First-principles data

| compound | space group | system | method | E_vac − E_VBM [eV] |
|---|---|---|---|---|
| Cd2Zn2TeSe3 | C2 | (30-1) surface, ending in Cd2Zn2TeSe3 over Cd2Zn2TeSe3, from the bulk band edges | r2SCAN+rVV10 | 5.76 |
| NASICON-type AgTi2(PO4)3 (11-20) surface | - | 4 O termination above P and 2 P, from the bulk band edges | DFT-r2SCAN | 8.95 |
| Ti2VO4 (010) surface | #43 | 2 O termination above Ti2V, from the bulk band edges | r2SCAN+U | 3.98 |
| SrLa2Ta2N6 (103) surface | #139 | N termination above La and N, from the bulk band edges | DFT-r2SCAN | 3.06 |
| C10H12MnN2O6 (110) surface | #15 | H (out of NH2) termination above H (out of CH), H (out of OH), C (out of C2H), C, H, H, CH (out of C2H), O (out of OH), C (out of CH), NH (out of NH2) and CO, from the bulk band edges | r2SCAN+rVV10 | 4.13 |
| YH3 | P63cm | (10-10) surface, ending in H over YH, H and YH3, from the bulk band edges | DFT-HSE06 | 3.07 |
| Cs2PtCl4 (100) surface | #123 | half a plane of Cs termination above 2 Cl, from the bulk band edges | r2SCAN+rVV10 | 4.36 |
| spinel MnRh2O4 (100) surface | - | half a plane of Mn termination above 2 O, from the bulk band edges | DFT-HSE06 | 5.28 |
| Sr2OsH6 (111) surface | #225 | Sr termination above 3 H, from the bulk band edges | DFT-r2SCAN | 3.35 |
| Ba2La3Si3O12F (11-21) surface | #176 | F (out of LaOF) termination above half a plane of Ba2La4, O, O, 2 O, O, LaO (out of LaOF) and SiO2, from the bulk band edges | DFT-HSE06 | 6.05 |
| defect chalcopyrite ZnGa2Te4 (100) surface | - | 2 Te termination above ZnGa2, from the bulk band edges | DFT-HSE06 | 6.00 |
| Pb7SnTe8 (311) surface | #225 | 2 Pb (out of Pb3Sn) termination above half a plane of Te, half a plane of Pb and 4 Te, from the bulk band edges | r2SCAN+rVV10 | 3.99 |
| Cu4In3AlSe8 (001) surface | #1 | Cu termination above Se, from the bulk band edges | DFT-r2SCAN | 5.10 |
| AgAl5Se8 | P-42m | (101) surface, ending in Se over Se and 2 Al, from the bulk band edges | r2SCAN+rVV10 | 5.74 |
| CaTiO3 (110) surface | #63 | 2 O termination above O and Ca, from the bulk band edges | DFT-r2SCAN | 6.46 |
| C4H4BrCsN2O3 (001) surface | #14 | H termination above O, from the bulk band edges | r2SCAN+rVV10 | 5.87 |
| Cd(NH3)2B6O10N2H6 (010) surface | #43 | H termination above 2 H, N, H, H and N, from the bulk band edges | DFT-HSE06 | 4.51 |
| Ca2V2O7 (110) surface | #12 | 2 O termination above Ca, from the bulk band edges | DFT-r2SCAN | 7.19 |
| SrAg2SnSe2S2 (20-1) surface | #5 | half a plane of Sr termination above S, from the bulk band edges | r2SCAN+rVV10 | 3.41 |
| MgF2 | Pbcn | (110) surface, ending in F over Mg, from the bulk band edges | DFT-HSE06 | 10.29 |
| Ga2TeSe4 (101) surface | #87 | Se termination above Ga, from the bulk band edges | DFT-HSE06 | 6.06 |
| Y2Bi2O7 (001) surface | #4 | O termination above Bi, from the bulk band edges | DFT-HSE06 | 6.33 |
| Na5VO5 (010) surface | #57 | O termination above O and 3 Na, from the bulk band edges | DFT-r2SCAN | 4.59 |
| RbPbIO6 (10-12) surface | #182 | O termination above O, from the bulk band edges | DFT-HSE06 | 8.00 |
| Tl4Ta2S11 (010) surface | #2 | S termination above Tl (out of TlS), S, S, S (out of TlS), Ta and S, from the bulk band edges | DFT-HSE06 | 5.34 |
| Ag2Cu2O3 (101) surface | #141 | 2 O termination above AgCu3, from the bulk band edges | DFT-r2SCAN | 5.58 |
| Ba6Ni5O15 | R32 | (01-12) surface, ending in O (out of BaO) over O, Ni, O, 2 Ba (out of Ba2O) and 2 O, from the bulk band edges | r2SCAN+U | 5.00 |
| Ga2AlAsTe3 (001) surface | #8 | half a plane of Ga termination above Te, from the bulk band edges | DFT-HSE06 | 5.33 |
| Ca3CoIrO6 (01-12) surface | #167 | O termination above CaCo, from the bulk band edges | DFT-HSE06 | 5.22 |
| wurtzite-stannite Ag2HgSnS4 (010) surface | - | Ag2S2 termination above S, from the bulk band edges | DFT-HSE06 | 6.03 |
| Bi3TaO7 (001) surface | #20 | O termination above O and BiTa, from the bulk band edges | DFT-HSE06 | 6.31 |
| BaAg2Te2 (001) surface | #62 | BaTe termination above Ag, from the bulk band edges | r2SCAN+rVV10 | 3.60 |